Compound  System  Theory  Atoms-in-molecules (AIM) charge of the reacting Co atom at the transition state [e]  Atoms-in-molecules (AIM) charge of the reacting C atom at the transition state [e]  Atoms-in-molecules (AIM) charge of the reacting H atom at the transition state [e]
clean Co(0001) surface  reaction Hf(NMe2)4 → C8H23HfN4* + H* (by C-H scission; Hf(NMe2)4 = tetrakis(dimethylamido)hafnium) at a full inhibitor layer of aniline (bound by aniline → C6H6N* + ½ H2; 2.0 per nm²), less one molecule per cell,, 1.47 nm² surface unit cell  r²SCAN+rVV10  0.03  0.57  -0.30